First-principles data

Q: What does r²SCAN+rVV10 give for a surface O atom (bonded to 3 Ti, and to Al of the adsorbate; 1.2 Å below the adsorbate-free surface's top heavy atom) beside the adsorbed product of the step AlMe2* → AlMe* + Me* (earlier: AlMe3 monomer dissociates at its bond to Me) on bare anatase TiO2(101) (coverage 0.86 per nm²) (remark: the product may have lower forms)?
A: The min. O-Ti bond distance is 2.02 Å, the d_max(O–Ti) is 2.09 Å and the O–Al bond length to the adsorbate is 1.86 Å.

Q: What does RPBE//rev-vdW-DF2 give for the reaction SiH3Cl* → SiH2Cl* + H* on Si-terminated MnP-type RhSi(011) (axes b < a < c) precovered with 4.4 CH2CHCH2 per nm² (simulation cell of 1.58 nm² in the surface plane) (remark: an adsorbed state may be short-lived; the layer rearranges into a higher form than its reference, and a lower one may exist; DFT didn't follow the whole path; the reactant is unbound in this method, so this means little)?
A: The activation barrier relative to the adsorbed reactant is 1.41 eV.

Task: estimate the r²SCAN molecular dynamics result for the recoil ejection of OH from the surface of rearranged form of bare monoclinic HfO2(001), then modified (added HCl: 0.9 per nm²) (kick along the outward normal to the group OH as a whole, which has 2 O-Hf bonds to the surface and whose O lies 0.94 Å below the highest atom, 1.06 nm² cell at 0 K, one trajectory after a recoil of 7.646 eV).
Answer: maximum atomic displacement in the slab as the OH clears the surface 0.54 Å

Task: estimate the rev-vdW-DF2//r²SCAN+rVV10 result for the etch step (*Ge)(*GeH)2GeF + H2O(g) → (*GeH)2GeF(OH) + *GeH (H2O breaking the Ge-Ge back bond) on Ge(110) surface with each topmost Ge atom bonded to one H atom (periodic slab with a lateral area of 1.36 nm²) (remark: not checked against measurements).
Answer: reactant adsorption energy (negative if bound) -0.28 eV and relative energy of the product (separated reactants = 0) 0.30 eV

Task: estimate the optB88-vdW on rev-vdW-DF2 geometries result for an ordered monolayer of the phosphonic acid C4H11O3P (R-PO(OH)2 → RPO3H* + H*, R = butyl, H* on a surface anion) on unfunctionalized GaN(101̄0) (4.06 × 10¹⁴ molecules/cm², 2 per cell) (remark: not checked against measurements; protons moved, so the layer isn't quite the equation's product).
Answer: energy change per molecule on reaction of the gas with the uncoated surface (negative if energy is released) -4.83 eV

Task: estimate the LAK on r²SCAN geometries result for an O atom (bonded to 1 In and 3 Zn; 2.92 Å from the defect) at an O vacancy holding one H (charge +1; as H on metal; the missing O was bonded to 4 Zn; nearest metals Zn at 1.9 Å, Zn at 2.0 Å, Zn at 2.1 Å, Zn at 2.7 Å and Zn at 3.4 Å) in amorphous InZnO_x (In/Zn = 1/3) (remark: such values missed their lab check; a learned potential made the glass).
Answer: ¹⁷O quadrupolar coupling constant C_Q -1.93 MHz

Task: estimate the HSE06 result for Nb_Zr–Cl_O in m-zirconium(IV) oxide (charge 0, spin 1, on the O site with 3 Zr at a mean 2.09 Å, about C1 symmetry, nucleus: Zr with 6 O at 2.04 to 2.26 Å and 1 Cl at 2.62 Å, 3.6 Å from the atom with the most spin) (remark: hardly checked against measurements for such a metal; the isotropic part is numerically unsure by about 3 MHz; the isotropic part lacks core polarization).
Answer: isotropic component of the ⁹¹Zr hyperfine tensor -4.10 MHz

Task: estimate the r²SCAN+rVV10 with HSE06 band edges result for N_S in ordered GeSe₀.₂₅S₀.₇₅ [P1̄] (ordered alloy, 3-fold Ge-coordinated 2i site, mean neighbor distance 2.44 Å, growth limit where the defect forms most readily, μ − μ(element) = -1.03 eV for N and -0.6 eV for S) (remark: the defect may not keep this charge in a larger cell; not checked against measurements).
Answer: defect formation energy of the +1 charge state for EF at the valence band edge 2.62 eV

Task: estimate the HSE06 result for F on O's site next to interstitial H in α-Al2O3 [R-3c] (net spin 1 μB at charge -1 and 0 μB at charge -2, in a metastable form at charge -1) (remark: one charge is never the lowest (negative U); it has rearranged away from the named sites).
Answer: ΔQ in the one-dimensional configuration coordinate diagram (-1/-2) 3.32 amu^½ Å and maximum ionic displacement between the -1 and -2 charge states 0.45 Å

Q: What does PBEsol give for Au diffusion along the Σ11 symmetric tilt grain boundary of fcc Ir with boundary plane (113) and tilt axis [11̄0] (remark: the same calculation in r2SCAN missed its lab check)?
A: The segregation energy relative to the most stable site in bulk Ir (negative = favourable) is -0.43 eV.

Task: estimate the PBE0-D3(BJ)/SMD//B3LYP-D4 with no outer waters result for aqueous [WOF₃(OH)(H₂O)]⁻ + H⁺ + e⁻ → [WF₃(OH)₂(H₂O)]⁻ (remark: the same calculation in ωB97M-V/SMD missed its lab check; the method's mean absolute error on like measurements is 0.38 V; a species may have a lower form).
Answer: E°_red (vs. SHE) -1.06 V

Q: What does r²SCAN+rVV10 on r²SCAN geometries give for cleavage on the (100) plane of GeO2 [P42/mnm] (rutile-type structure, cut between atomic planes 0.50 Å apart, with O outermost on both sides) (remark: not checked against measurements)?
A: The relaxed W_sep (1×1 cell, total for the two surfaces) is 2.94 J m-2, the rigid decohesion energy (sum over both surfaces, no relaxation) is 4.15 J m-2 and the ideal cleavage strength (rigid separation, estimated at the opening where the r2SCAN stress peaks) is 31.9 GPa.